Calculated properties

formula, theory, result
LaLuO3(100) [Pnma]/LaYO3(100) [Pnma] interface, r²SCAN+rVV10, work of separation 2.72 J/m²; minimum interfacial distance 2.18 angstrom; interface dipole Δ 0.00340 eV
Ir(110) [Fm-3m]/TiRe(110) [Pm-3m] interface, r²SCAN+rVV10, work of separation 5.91 J/m²; minimum interfacial distance 2.48 angstrom; contact potential across the interface 0.374 eV